formula  system  functional  remark  result
pristine (100) surface of TiN  reaction ZnEt2 → ZnEt* + Et* (ZnEt2 = diethylzinc) at a full inhibitor layer of butanethiol (bound by BuSH → C4H9S* + ½ H2; 5.6 per nm²), less one molecule per cell,, 1.78 nm² cell  rev-vdW-DF2//r²SCAN+rVV10  not checked against measurements; other bonds change too; the inhibitors move aside, over an unknown barrier; the reference layer relaxed to a lower form; the top may be a constrained point on the way into the layer  apparent activation energy relative to the separated reactants 0.72 eV; change in transition-state energy due to the inhibitor (inhibited − uninhibited, most favorable site on each) 0.44 eV
hydroxylated monoclinic HfO$_{2}$(-111) surface with 2.3 terminal and 2.3 bridging OH groups per nm²  reaction O-H* + HfCl4 → O-HfCl3* + HCl at a full inhibitor layer of (dimethylamino)trimethylsilane (bound by SiMe3(NMe2) + H* → SiC3H9* + C2H7N; 3.1 per nm²), 1.31 nm² cell  r²SCAN+rVV10  an unconfirmed saddle  reacting H···Cl separation at the transition state 1.29 Å; reacting Hf···O separation at the transition state 1.92 Å; reacting O···H separation at the transition state 2.47 Å; reacting Hf···Cl separation at the transition state 3.31 Å
bare W(110) surface  HfI4 adsorbed on a full inhibitor layer of butanethiol (bound by BuSH → C4H9S* + ½ H2; 6.1 per nm²), less one molecule per cell,, 1.48 nm² cell  optB88-vdW//r²SCAN+rVV10  not checked against measurements; the reference layer relaxed to a lower form  adsorption energy for molecular (undissociated) adsorption, negative if favorable -0.73 eV
amorphous SiO$_{2}$ film surface with an areal OH density of 4.1/nm²  reaction Ru(tmm)(CO)3 → Ru(tmm)(CO)2* + CO (Ru(tmm)(CO)3 = tricarbonyl(trimethylenemethane)ruthenium) at a full inhibitor layer of 1,3-diisopropylimidazol-2-ylidene (bound by IiPr + H* → C9H17N2*; 0.7 per nm²), 1.45 nm² cell, gas at 10 Pa  transition-state theory on rev-vdW-DF2//r²SCAN+rVV10  not checked against measurements; an unconfirmed saddle; one patch of a glass that a learned potential made; the slab has a lower form; with estimated vibrations  log k (base 10, k in s⁻¹) for the surface reaction from the adsorbed state at 250 °C -4.2
bare Cu(111) surface  reaction [C4H7O2]* + Ru(tmm)(CO)3 → [C4H7O2]Ru(tmm)(CO)2* + CO (Ru(tmm)(CO)3 = tricarbonyl(trimethylenemethane)ruthenium) at a full inhibitor layer of butanoic acid (bound by nPrCOOH → C4H7O2* + ½ H2; 6.1 per nm²), less one molecule per cell,, 1.48 nm² cell  optB88-vdW//r²SCAN+rVV10  not checked against measurements  ΔE$_{rxn}$ (separated reactants → adsorbed products) 1.15 eV
Ru(0001) + (2×2)-O_hcp at θ = 1/4  reaction Ru(EtCp)2 → C14H17Ru* + H* (by C-H scission, on the surface's metal atoms; Ru(EtCp)2 = bis(ethylcyclopentadienyl)ruthenium) at a full inhibitor layer of butanethiol (bound by BuSH → C4H9S* + ½ H2; 5.7 per nm²), less one molecule per cell,, 1.76 nm² cell  r²SCAN+rVV10  an unconfirmed saddle; the reference layer relaxed to a lower form  reacting C···H separation at the transition state 1.70 Å; reacting H···Ru separation at the transition state 2.14 Å; reacting C···Ru separation at the transition state 2.33 Å